- bare hexagonal La2O3(0001), surface O atom (bonded to 5 La; 2.0 Å below the adsorbate-free surface's top heavy atom) beside the adsorbed product of the step HfCl4 → HfCl3* + Cl*, coverage 0.83 per nm²: r²SCAN+rVV10 (remark: the product may have lower forms) minimum O–La bond length 2.35 Å, longest O–La bond 3.02 Å